Calculated properties

Task: estimate the DFT (r2SCAN) result for Zr₃O (Imma, no. 74).
Answer: formation enthalpy -1.5 eV/atom

Task: estimate the DFT (r2SCAN) result for ordered Ru₂ZnSn₀.₅Ge₀.₅(1 1 2) surface (P4/mmm, no. 123).
Answer: ΔE_ads of undissociated H₂O at the r²SCAN level -0.46 eV

Task: estimate the HSE06 (on a learned potential's structures, which DFT didn't relax again where its forces were small, with any size correction from that potential's own relaxations, and in HSE06's lattice) result for Mg₂TiGeO₆ (R3, no. 146) (ion: Cu, by: interstitial, directions: 1) (remark: here with no correction for the supercell's size).
Answer: HSE06 migration barrier of interstitial Cu along the lowest-energy path 0.79 eV

Q: What does DFT (r2SCAN) give for ZnBeSiO₄ (R3, no. 146)?
A: The energy gain upon hole self-trapping is 0.83 eV and the self-trapped hole level depth is 2.18 eV.

Task: estimate the G0W0 with spin-orbit coupling result for zinc-blende CdS.
Answer: calculated energy gap 2.3 eV
Measurements on it find a band gap of 2.42 eV (sphalerite, 298 K).

Q: What does DFT (r2SCAN) give for K₂Sn₂S₅(1 1 0) surface (C2/c, no. 15)?
A: The VBM depth below vacuum is 5.4 eV.

Task: estimate the DFT (r2SCAN) result for Al4GeC4 (Pnnm).
Answer: calculated density 3.64 g/cm^3, energy above the convex hull of competing phases 134 meV atom⁻¹ and cohesive energy Ec 5.45 eV/atom

Task: estimate the r2SCAN+rVV10 result for Cs2PtTe2S (P-1).
Answer: volume 36 A^3/atom

Task: estimate the DFT (r2SCAN) result for ZrMnNi4 (F-43m).
Answer: shear elastic modulus 90 GPa and tensile modulus 232 GPa

Task: estimate the DFT (r2SCAN) result for Cs₈K₄La₄H₃F₂₁(2 0 1) surface (P1̄, no. 2).
Answer: specific surface energy 0.3 J/m²

Task: estimate the r2SCAN+rVV10 result for Rh₃Pt₃Sn₂Bi₄ (P3̄m1, no. 164).
Answer: bulk modulus 135 GPa

Q: What does DFT (r2SCAN) give for L21 Co₂FeAl?
A: The mean formation energy of a set of vacancies is 1.89 eV.